First-principles data

According to r²SCAN + spin-orbit coupling + Boltzmann transport with a constant mean free path, S3 Ta1 (No. 12) (r2SCAN structure, axes b < c < a) (remark: the same calculation in r2SCAN missed its lab check; without dispersion, so weakly bound layers or chains may lie too far apart; the mean Hall coefficient's sign depends on the scattering that is assumed; may not be converged; so anisotropic that a polycrystal's value can lie far from the mean; numerically unsure, as it hardly conducts in one direction) has an orientation-averaged normal Hall coefficient at 295 K (low field, negative for n-type conduction) of 6.05 ×10⁻¹⁰ m³/C.